Formula, Symmetry, System, lab value, Functional, Result
FeNiTi2O6, R3, -2% biaxial strain in the (0001) plane, -, GGA-PBE, strain normal to the (0001) plane 2.400 %
AgPd3Zn4, R-3m, at 2 GPa, -, GGA-PBE, density of states within about 0.2 eV of the Fermi level 0.369 states/eV per atom
hcp Pt, P6_3/mmc, +1.5% biaxial strain in the (0001) plane, -, LAK, "density of states within about 0.2 eV of the Fermi level 1.924 states/eV per atom; mean Fermi velocity 3.654 10⁵ m/s; energy relative to the unstrained cell 7.621 meV/atom; mean in-plane stress, positive in tension 4.812 GPa"
AsSbSTe2, -, sheet, -, GGA-PBEsol, mean in-plane Young's modulus of the sheet 66.98 N/m
LuScSi2O7, C2, -0.8% biaxial strain in the (010) plane, -, GGA-PBE, volume 12 Å³/atom
rutile VO2, -, -1% biaxial strain in the (001) plane, "unstrained VO2 (rutile, P42/mnm): a = 4.53, c = 2.869 Å (high-temperature tetragonal phase); unstrained VO2 (tetragonal, P42/mnm): density = 4.65 g/cm³ (theoretical density)", GGA-PBEsol, lattice constant a 4.495 Å; lattice constant c 2.828 Å; density 4.822 g/cm³; mean distance to the nearest neighbour 1.901 Å; shortest distance from O to its first shell of neighbours 1.901 Å; longest distance from O to its first shell of neighbours 1.906 Å
Ni6GeSi, P4/mmm, -2.4% biaxial strain in the (001) plane, -, GGA-PBEsol, "energy relative to the unstrained cell 13.58 meV/atom; mean in-plane stress, positive in tension -9.083 GPa"
TaNb3P4, Pmm2, -, -, MACE-MPA-0 (machine-learned potential), volume 16 Å³/atom